DFT results

r2SCAN meta-GGA predicts that orthorhombic Pb₂GeHgTe₄ [No. 65] has a volumetric mass density of 7.902 g/cm³, a mean NN distance of 3.098 angstrom, a lattice constant a of 8.843 angstrom, a b lattice parameter of 12.78 angstrom, a c-axis length of 4.457 angstrom and a ⟨d⟩ from the Ge site to its 6 NNs of 3.080 angstrom.